First-principles data

With r2SCAN+rVV10, we obtain for Ti3NbSe3Te5 in P3m1 a formation enthalpy of -0.84 eV per atom.
Calculations on AuGaZr in P6<sub>3</sub>/mmc, #194 with optB88-vdW yield a formation enthalpy of -0.58 eV per atom.
Calculations on As<sub>4</sub>B<sub>3</sub>Bi<sub>2</sub>Ga<sub>3</sub> in P3m1, #156 with PET-MAD-S 1.6 (machine-learned potential) yield a formation enthalpy of 0.09 eV per atom.
Calculations on ilmenite-type GeMgO<sub>3</sub> in R-3, #148 with rev-vdW-DF2 yield a formation enthalpy of -2.35 eV per atom. As measured, GeMgO3 (phase not stated) has a formation enthalpy of -1208.3 kJ/mol (298 K).
With DFT-LDA, we obtain for LaPt<sub>2</sub>Zn<sub>2</sub> in I4/mmm, #139 (remark: doubtful: it includes the strain energy of another functional's geometry) a formation enthalpy of -0.76 eV per atom.
With r²SCAN, we obtain for Bi<sub>2</sub>S<sub>2</sub>Te in I4/mmm, #139 a formation enthalpy of -0.16 eV per atom.
Calculations on Ag4TeSeS6 in P1 with GGA-PBEsol yield a formation enthalpy of -0.01 eV per atom.
With HSE06+D3(BJ), we obtain for Mo3S4Te2 in P3m1 (remark: doubtful: it includes the strain energy of another functional's geometry) a formation enthalpy of -0.72 eV per atom.
Calculations on Mo<sub>2</sub>Nb<sub>3</sub>Ta<sub>2</sub> in R-3m, #166 with HSE yield a formation enthalpy of -0.12 eV per atom.
With GGA-PBEsol, we obtain for ZnInPS in R3m a formation enthalpy of -0.46 eV per atom.
With MACE-MPA-0 (machine-learned potential), we obtain for Bi<sub>7</sub>Ga<sub>5</sub>In<sub>2</sub> in R3m, #160 a formation enthalpy of 0.02 eV per atom.
Calculations on ordered Hf<sub>0.5</sub>Ti<sub>0.5</sub>AuCuIn in I-4, #82 with BLYP (remark: doubtful: it includes the strain energy of another functional's geometry) yield a formation enthalpy of -0.06 eV per atom.